Calculated properties

IGZO (InGaZnO₄) (P2/m), W_In-Li_Zn, Ga and Zn ordered in rows, charge +1, spin 1/2, on the In site with 6 O at a mean 2.19 Å, about C1 symmetry, nucleus: W with 6 O at 1.85 to 2.08 Å, part of the defect and with the most spin by DD-PBE0 on HSE06 geometries (remark: transition-metal guests' couplings missed their lab check; sensitive to the k-mesh; much of the isotropic part may be the PAW potential's error; the PAW potential made test molecules' isotropic parts too large; the orbital term is left out, and may be large; the isotropic part lacks core polarization) -> ¹⁸³W isotropic hyperfine coupling constant -123 MHz